Calculated properties

Er2Ru2Sn (C2/c, monoclinic) / r2SCAN / compression modulus 113 GPa
Cs6GaAl3As2Se6 (P2_1, monoclinic) / HSE06 / computed lowest direct bandgap 2.44 eV / computed band gap with SOC 2.44 eV
VRu2Ir(041) surface (Cmcm, orthorhombic) / r2SCAN / surface energy σ 2.85 J/m2
AcNi2As2(20-1) surface (P2_1/m, monoclinic), treated as non-magnetic / r2SCAN / surface energy σ 1.00 J/m2
anatase-type ZrO2 / r2SCAN / shear modulus μ 40 GPa / E-modulus 111 GPa; vs observed: ZrO2 (monoclinic, P21/c): shear modulus 97 GPa (polycrystal, extrapolated to zero porosity); ZrO2 (phase not stated): Young's modulus 200 GPa (ceramic, in tension)
RbNaTl2V2O7 (P3, trigonal) / r2SCAN / cell volume per atom 17.1 Å³/atom
Cs3KLi2(PO4)2 (P-4) / r2SCAN / cell volume per atom 15.9 Å³/atom
Ni9AlSi2 (P-3m1, trigonal) / r2SCAN / shear modulus μ 116 GPa / E-modulus 297 GPa
Ag (P-31m) / r2SCAN+rVV10 / ΔHf 0.07 eV atom⁻¹
Ga2SnBi2(001) surface (I4/mmm, tetragonal), different surface termination / RPBE / surface energy σ 0.19 J/m2
Ba5Ge3 (P4/ncc, tetragonal) / PBEsol / magnetic moment per atom 0.00 μ_B/atom
Ba4Ge2Te3 (F-43m, cubic) / r2SCAN+rVV10 / cell volume per atom 41.4 Å³/atom
Cu3MoAsSe3 (Pma2, orthorhombic) / r2SCAN / compression modulus 43 GPa
GeSi3HBr (P2_1/m, monoclinic) / HSE06 / computed energy gap 1.86 eV
B3AsP2 (P3m1, trigonal) / r2SCAN / crystal density 3.80 g/cc / ΔE vs. competing phases 44 meV/atom / E_coh per atom 5.01 eV atom⁻¹
Fe3Co3B2Te (P42/mcm) / r2SCAN / compression modulus 131 GPa
IrInSn (F-43m, cubic) / r2SCAN / shear modulus μ 37 GPa / E-modulus 101 GPa
bcc W(110) surface / RPBE / DFT-RPBE adsorption energy E_ads of O -1.46 eV
Mg2CoNi3 (P6_3/mmc, hexagonal), H_i / r2SCAN / net spin moment change of the simulation cell after inserting one hydrogen atom -0.16 μ_B / net moment loss −ΔM on addition of one H atom 0.16 μ_B
Mg3CdZn2As4 (P4_2mc, tetragonal) / r2SCAN / magnetic moment per atom 0.00 μ_B/atom
LiNdTi2O6 (Pmc2_1, orthorhombic) / the study of doping limits (r2SCAN, against HSE06's band edges) / EC − EF at the n-type doping limit 0.36 eV / p-type dopability limit above the valence band edge 2.31 eV
La3NbO7 (Cmcm, orthorhombic), ion: O, by: vacancy, directions: 1 / HSE06 (on a learned potential's structures, which DFT didn't relax again where its forces were small, with any size correction from that potential's own relaxations, and in HSE06's lattice) (remark: here with no correction for the supercell's size) / Em(V_O) along the lowest-barrier path (HSE06) 0.84 eV
Ni20InSn2B6 (Fm-3m) / r2SCAN / crystal density 8.93 g/cc / ΔE vs. competing phases 5 meV/atom / E_coh per atom 5.05 eV atom⁻¹ / DOS at the Fermi level 0.56 per eV per atom
Cr8Se13 (P3) / r2SCAN / maximum local moment m_max 2.83 μ_B / μ0M 0.28 T / abs((N_↑ − N_↓)/(N_↑ + N_↓)) at EF 65 % / energy by which FM order is favored over the best competing order -6 meV per magnetic atom
MnFe4Si3 (Im-3m, cubic) / r2SCAN / computed energy gap 0.00 eV
ScPt2Al (Fm-3m) / PBEsol / compression modulus 172 GPa
ThCu4Zn(331) surface (F-43m, cubic) / r2SCAN / surface energy σ 1.68 J/m2
α-Fe2O3 / HSE06 / magnetic moment per atom 0.00 μ_B/atom; vs observed: saturation moment per atom 0.002 μB (α (hematite), in a saturating field, along perpendicular to [111], weak ferromagnetic moment of canted antiferromagnet)
Sc2Zr2Tl2C3(0001) surface (P-3m1, trigonal) / r2SCAN / surface energy σ 0.95 J/m2
TlSr2InV2O10 (P-1, triclinic) / HSE06 / computed energy gap 4.13 eV
Ti4ON(112) surface (I4_1md, tetragonal) / r2SCAN / surface energy σ 2.31 J/m2
RhAs11S12Br12(10-1) surface (P1, triclinic) / r2SCAN+rVV10 / surface energy σ 0.22 J/m2